DFT results

Formula  Space group  Method  Result
TeCl4  Pna21  DD-r2SCANH with spin-orbit coupling  calculated E$_{g}$ 3.68 eV
InPd$_{2}$Na  I4/mmm, no. 139  phonons alone in PBEsol, at 300 K  electronic mean free path ℓ at T = 300 K 29.8 nm